Computed values

According to LDA, AlB2N2As (space group Cm) has a directionally averaged hole effective mass (harmonic mean) of 1.012 m_e.
At the GGA-PBEsol level, Zn3CdMg2Se6 (space group P3m1) shows a directionally averaged hole effective mass (harmonic mean) of 0.384 m_e.
According to GGA-PBE, BeHgCdTe3 (space group P3m1) (ε_[1-100] = +0.75%, uniaxial) has a directionally averaged hole effective mass (harmonic mean) of 0.126 m_e, an elastic strain energy of 0.203 meV atom⁻¹ and a uniaxial stress (tension positive) of 0.304 GPa.
At the mBJ level, LaSbSc2O6 (space group R32) shows a directionally averaged hole effective mass (harmonic mean) of 1.624 m_e.
According to SCAN, BaCaZr2O6 (space group I-42m) (on the lattice of BaSrZr2O6) (remark: doubtful) has a directionally averaged hole effective mass (harmonic mean) of 1.450 m_e.
At the rSCAN level, ZrGeSiO6 (space group P2) (remark: doubtful) shows a directionally averaged hole effective mass (harmonic mean) of 2.596 m_e.
At the r²SCAN level, half-Heusler SnPtHf shows a directionally averaged hole effective mass (harmonic mean) of 0.379 m_e.
At the r²SCAN level, TaSbO5 (space group Pmma) shows a directionally averaged hole effective mass (harmonic mean) of 2.181 m_e.